Computed values

Crystal; Symmetry; experiment; Method; Compressional wave velocity vp [km/s]; Transverse acoustic velocity [km/s]; Debye temperature θD [K]
orpiment (arsenic trisulfide); -; As2S3 (amorphous): longitudinal speed of sound 2.6 km/s (298 K), transverse speed of sound 1.49 km/s (290 K), Debye temperature 450 K (calorimetric, glass, from Cp-T curves up to Tg, ±50 K, heat capacity curves); PBE+D3; 3.46; 2.12; 233
cubic intermetallic HfRh₃; Pm3̄m, No. 221; Debye temperature 400 K (Cu3Au type, calorimetric, annealed 3 h at 1700 °C, low-temperature specific heat); revTPSS; 5.61; 3.14; 420
α-CsCl; Pm-3m; longitudinal speed of sound 2.839 km/s (CsCl structure, polycrystal, derived from elastic constants and density, VRH average), transverse speed of sound 1.586 km/s (CsCl type, 298 K, Hill average from single-crystal constants, ultrasonic pulse), Debye temperature 168 K; GGA-PBE; 2.55; 1.41; 136
tetragonal LaAu₂Ge₂ (lanthanum gold germanide); I4/mmm, No. 139; -; LDA; 3.84; 1.90; 233